Calculations on the MoZn12 (211) surface [Im-3, cubic] with DFT-r2SCAN yield an electron work function of 4.2 eV.